Calculated properties

[scalar-relativistic MP2] P + Co system (two neutral atoms in free space), lowest-lying state found, measured from the free-atom dissociation limit (remark: not checked against measurements; less sure, as one determinant describes the pair poorly): energy relative to the separated atoms at R = 1.8 Å = -1.369 eV
[scalar-relativistic CCSD(T)] Sr + Pb system (two neutral atoms in free space), lowest-lying state found, measured from the free-atom dissociation limit (remark: not checked against measurements): energy relative to the separated atoms at R = 1 Å = 286.4 eV
[scalar-relativistic MP2] Co + Ba system (two neutral atoms in free space), lowest-lying state found, measured from the free-atom dissociation limit (remark: not checked against measurements): energy relative to the separated atoms at R = 0.45 Å = 3051.6 eV, energy relative to the separated atoms at R = 0.5 Å = 2173.3 eV, energy relative to the separated atoms at R = 0.6 Å = 1180.8 eV, energy relative to the separated atoms at R = 0.7 Å = 691.4 eV, energy relative to the separated atoms at R = 0.8 Å = 411.7 eV, energy relative to the separated atoms at R = 0.9 Å = 243.4 eV
[scalar-relativistic Hartree-Fock] Se + Zr system (two neutral atoms in free space), lowest-lying state found, measured from the free-atom dissociation limit (remark: not checked against measurements): energy relative to the separated atoms at R = 0.7 Å = 656.9 eV, energy relative to the separated atoms at R = 0.8 Å = 405.6 eV, energy relative to the separated atoms at R = 0.9 Å = 263.2 eV, energy relative to the separated atoms at R = 1 Å = 174.6 eV, energy relative to the separated atoms at R = 1.1 Å = 116.4 eV, energy relative to the separated atoms at R = 1.2 Å = 77.65 eV
[scalar-relativistic LDA] Zr + Ag system (two neutral atoms in free space), lowest-lying state found, measured from the free-atom dissociation limit (remark: not checked against measurements): energy relative to the separated atoms at R = 0.3 Å = 11047.7 eV, energy relative to the separated atoms at R = 0.35 Å = 7568.0 eV, energy relative to the separated atoms at R = 0.4 Å = 5279.0 eV, energy relative to the separated atoms at R = 0.45 Å = 3722.0 eV, energy relative to the separated atoms at R = 0.5 Å = 2711.7 eV, energy relative to the separated atoms at R = 0.6 Å = 1548.7 eV
[scalar-relativistic LDA] Zn + Tl system (two neutral atoms in free space), lowest-lying state found, measured from the free-atom dissociation limit (remark: not checked against measurements): energy relative to the separated atoms at R = 0.8 Å = 514.2 eV, energy relative to the separated atoms at R = 0.9 Å = 318.6 eV, energy relative to the separated atoms at R = 1 Å = 201.8 eV
[scalar-relativistic r2SCAN] Be + Al system (two neutral atoms in free space), lowest-lying state found, measured from the free-atom dissociation limit (remark: not checked against measurements): energy relative to the separated atoms at R = 0.05 Å = 10731.6 eV, energy relative to the separated atoms at R = 0.07 Å = 6873.9 eV, energy relative to the separated atoms at R = 0.1 Å = 4113.2 eV, energy relative to the separated atoms at R = 0.125 Å = 2895.8 eV, energy relative to the separated atoms at R = 0.15 Å = 2134.0 eV, energy relative to the separated atoms at R = 0.2 Å = 1283.4 eV
[scalar-relativistic MP2] an isolated pair of neutral H and Ne atoms, lowest electronic state found, relative to the separate atoms (remark: not checked against measurements): energy relative to the separated atoms at R = 2 Å = 0.168 eV, energy relative to the separated atoms at R = 2.2 Å = 0.083 eV, energy relative to the separated atoms at R = 2.4 Å = 0.039 eV